Formula; Symmetry; System; Method; Density of states N(E) averaged over approximately E_F ± 0.2 eV [states/eV per atom]
hexagonal Sn3PtRh2La3; P-62m, #189; (10-10) surface, thickness t = 6.5 Å; DFT-PBEsol; 0.643
Au2Zn2In; P4/mbm; (100) surface, 11.7 Å film; DFT-PBEsol; 0.358
tetragonal AgRuTi4; P4/mmm, #123; -; hybrid DFT (HSE06); 0.394
tetragonal Co2La2Mg; P4/mbm, #127; (101) surface, thickness t = 8.7 Å; rVV10; 0.875